Computed values

Within r2SCAN, Fe$_{2}$NiRh [I4/mmm] is found to have an electrons per atom (filled shells, Fe 3d) of 6.5, a band centre from the Fermi level (filled shells, Fe 3d) of -3.50 eV, an electrons per atom (filled shells, Ni 3d) of 8.8, a band centre from the Fermi level (filled shells, Ni 3d) of -2.33 eV, an electrons per atom (filled shells, Rh 4d) of 8.5 and a band centre from the Fermi level (filled shells, Rh 4d) of -3.10 eV. Y$_{4}$GePS$_{2}$ [P2/m] was studied in r2SCAN, where its electrons per atom (filled shells, Y 4d) equals 2.0, its electrons per atom (filled shells, Ge 4s) equals 1.3, its band centre from the Fermi level (filled shells, Ge 4s) equals -8.39 eV, its electrons per atom (filled shells, Ge 4p) equals 3.2, its band centre from the Fermi level (filled shells, Ge 4p) equals -1.86 eV and its electrons per atom (filled shells, P 3p) equals 4.0.